Calculated properties

[PBE+D3(BJ)] Bi5SbSeTe8 (Cm, No. 8), 2D sheet, thickness of 2 layers: cleavage energy = 0.43 J/m2
[DFT-PBE] B2 YRh (Pm-3m), (110) surface, 9.6 Å film (remark: doubtful: it includes the strain energy of another functional's geometry): surface energy = 1.22 J/m2
[DFT-PBE] tantalum niobium silicide (TaNbSi4) (P2, No. 3), Al on the Si site (AlSi) (site 1 of 8), 8.33% Al-doped: density of states within about 0.4 eV of the Fermi level = 0.292 states/eV per atom
[r2SCAN+rVV10] nickel platinum oxide (NiPtO4) (P2/m, No. 10), 2D sheet, 1 monolayer: electron affinity = 7.01 eV
[DFT-PBE] HfZrO4 (P21), (100) surface, 5.1 Å film: surface energy = 1.38 J/m2
[DFT-r2SCAN] GeSiO4 (Cmmm, No. 65), (010)-oriented surface, thickness t = 12.3 Å: electron affinity = 5.24 eV
[optB88-vdW] hafnium zirconium sulfide (Hf2ZrS6) (C2/m, No. 12), 2D sheet, 1 monolayer: hole mass (harmonic mean over directions) = 0.261 m_e
[DFT-PBE] HfSi3O8 (C2, No. 5), neutral missing Si atom (VSi) (site 2 of 2), 24-atom cell, μi = μi(pure element) (remark: doubtful: it includes the strain energy of another functional's geometry): defect formation energy = 12.78 eV
[DFT-r2SCAN] Bi3SbTe6, neutral Sb-on-Bi antisite (SbBi) (site 1 of 3) in a sheet, supercell of 20 atoms (remark: doubtful): ionization energy = 5.44 eV
[DFT-PBE] Cd2MgHgS2Se2 (Pm, No. 6) (remark: doubtful: it includes the strain energy of another functional's geometry): energy of mixing from CdMgSSe and CdHgSSe in the P3m1 structure = 4.138 meV/atom
[DFT-PBEsol] TiGeSi (C2/c, No. 15), (001)-oriented surface, thickness t = 8.6 Å: surface energy = 1.92 J/m2
[DFT-PBE] tantalum molybdenum nitride (TaMoN2) (P-3m1, No. 164), (10-10)-oriented surface, thickness t = 7.4 Å (remark: doubtful: it includes the strain energy of another functional's geometry): surface energy = 2.06 J/m2
[WC] lithium cobalt fluoride (LiCoF4) (P21/c, No. 14), (010)-oriented surface, thickness t = 7.2 Å (remark: not the ground state): electron affinity = 7.37 eV
[DFT-PBEsol] γ-CuBr (F-43m), (110) surface, 7.9 Å film: electron affinity = 4.20 eV
[DFT-PBEsol] tantalum oxide (Ta2O5) (Pmmn, No. 59), (010)-oriented surface, thickness t = 13.0 Å: electron affinity = 4.75 eV; vs observed: Ta2O5 (phase not stated): electron affinity 3.3 eV
[DFT-PBE] Cu3TeS3Cl (Cm, No. 8), Cd on the Cu site (CdCu) (site 2 of 2), 8.33% Cd-doped, under -1.6% (10-10) epitaxial strain: calculated widest gap near the Fermi level = 0.393 eV, calculated gap between filled and empty levels = 0.000 eV